Simulation summary

Compound  System  Theory  Remark  Result
(2×1) Si(100) with one hydrogen atom chemisorbed on each atom of the surface dimers  etch step (*Si)2(*SiH)SiF + HF(g) → (*Si)2SiF2 + *SiH2 (HF breaking the Si-Si dimer bond; doped with As; As in place of a subsurface Si, two bonds from the site), 1.18 nm² cell  transition-state theory on HSE06-D3(BJ)//r2SCAN+rVV10  r2SCAN+rVV10 missed its lab check on barriers; a state is metallic, and so sensitive to the k-mesh; for very heavy doping, and the dopant's effect is uncertain by about 0.1 eV; its electronic state is in doubt  decadic logarithm of the barrier-crossing frequency per vacant site in s⁻¹ from the gas at 1 Torr and 25 °C -17.5; decadic logarithm of the barrier-crossing frequency per vacant site in s⁻¹ from the gas at 1 Torr and 250 °C -8.6; decadic logarithm of the barrier-crossing frequency per vacant site in s⁻¹ from the gas at 1 Torr and 600 °C -3.8; log10 of the rate constant in s⁻¹ for reaction from the adsorbed state at 25 °C -12.9; log10 of the rate constant in s⁻¹ for reaction from the adsorbed state at 250 °C -2.1; log10 of the rate constant in s⁻¹ for reaction from the adsorbed state at 600 °C 3.7
hexagonal Cu3P  r2SCAN structure  HSE06 + Boltzmann transport with a constant mean free path  the same calculation in r2SCAN missed its lab check; a component's sign depends on the scattering that is assumed  ordinary Hall effect (OHE) coefficient in a weak a-axis magnetic field at 295 K (negative for electrons) 39.6 ×10⁻¹⁰ m³/C; normal Hall coefficient at 295 K in a weak magnetic field parallel to c (negative for n-type conduction) 150 ×10⁻¹⁰ m³/C; ordinary Hall effect (OHE) coefficient averaged over orientations at 295 K (weak field, negative for electrons) 76.3 ×10⁻¹⁰ m³/C